Simulation summary

* the aqueous equilibrium [Fe(H2O)6]³⁺ + C2H7NO ⇌ [Fe(C2H7NO)(H2O)5]³⁺ + H2O, ligand, in any protonation state: ethanolamine: r2SCAN-D4/SMD//B3LYP-D4 with 12 explicit outer waters (remark: the same calculation in ωB97M-V/SMD missed its lab check; the method's mean absolute error on like measurements is 1.9 log units) log10 of the association constant at 25 °C 6.2
* the aqueous equilibrium [Sn(H2O)5]²⁺ + Cl⁻ ⇌ [SnCl(H2O)3]⁺ + 2 H2O: LC-ωPBE-D3(BJ)/SMD//B3LYP-D4 with no outer waters (remark: the same calculation in ωB97M-V/SMD missed its lab check; the method's mean absolute error on like measurements is 8.8 log units) log10 of the association constant at 25 °C 14.4
* stepwise complex formation equilibrium [YF<sub>3</sub>(H<sub>2</sub>O)<sub>4</sub>] + F⁻ ⇌ [YF<sub>4</sub>(H<sub>2</sub>O)<sub>3</sub>]⁻ + H<sub>2</sub>O in aqueous medium: r2SCAN-D4/SMD//B3LYP-D4 with 12 explicit outer waters (remark: the same calculation in ωB97M-V/SMD missed its lab check; the method's mean absolute error on like measurements is 1.9 log units) log10 of the association constant at 25 °C 2.2
* reaction [Ga(H<sub>2</sub>O)<sub>6</sub>]³⁺ + C<sub>2</sub>H<sub>3</sub>N<sub>3</sub> ⇌ [Ga(C<sub>2</sub>H<sub>3</sub>N<sub>3</sub>)(H<sub>2</sub>O)<sub>5</sub>]³⁺ + H<sub>2</sub>O in aqueous solution, ligand, in any protonation state: 1,2,4-triazole: PBE0-D3(BJ)/SMD//B3LYP-D4 with 12 explicit outer waters (remark: the same calculation in ωB97M-V/SMD missed its lab check; the method's mean absolute error on like measurements is 2.2 log units) log10 of the association constant at 25 °C 3.7
* aqueous equilibrium [Ce(H2O)9]⁴⁺ + C2H4NO2⁻ ⇌ [Ce(C2H5NO2)(OH)(H2O)5]³⁺ + 3 H2O, ligand, in any protonation state: glycinate: r2SCAN-D4/SMD//B3LYP-D4 with no outer waters (remark: the same calculation in ωB97M-V/SMD missed its lab check; the method's mean absolute error on like measurements is 8.8 log units) log10 of the association constant at 25 °C 28.1
* the aqueous equilibrium [Mn(H2O)6]²⁺ + C3H4N2 ⇌ [Mn(C3H4N2)(H2O)5]²⁺ + H2O, ligand, in any protonation state: imidazole: r2SCAN-D4/SMD//B3LYP-D4 with 12 explicit outer waters (remark: the same calculation in ωB97M-V/SMD missed its lab check; the method's mean absolute error on like measurements is 1.9 log units) log10 of the association constant at 25 °C 2.0
* the aqueous equilibrium [Au(H2O)2]⁺ + C3H2O4²⁻ ⇌ [Au(C3H3O4)(OH)]⁻ + H2O, ligand, in any protonation state: malonate: r2SCAN-D4/SMD//B3LYP-D4 with 12 explicit outer waters (remark: the same calculation in ωB97M-V/SMD missed its lab check; the method's mean absolute error on like measurements is 1.9 log units) log10 of the association constant at 25 °C 1.5
* the aqueous equilibrium [Ce(H2O)8]³⁺ + F⁻ ⇌ [CeF(H2O)7]²⁺ + H2O: r2SCAN-D4/SMD//B3LYP-D4 with 12 explicit outer waters (remark: the same calculation in ωB97M-V/SMD missed its lab check; the method's mean absolute error on like measurements is 1.9 log units; a structure keeps a stray imaginary mode; Ce's f orbital was held fixed, which can move it by several kJ/mol) log10 of the association constant at 25 °C 3.8